DFT results

luzonite Ga3AlAs4 (P-43m), interstitial Ta, an ordered alloy by HSE06 => d<sub>min</sub>(Ta–Ga), q = +2 2.67 Å, d<sub>min</sub>(Ta–Ga), q = +1 2.60 Å, d<sub>min</sub>(Ta–Ga), q = 0 2.59 Å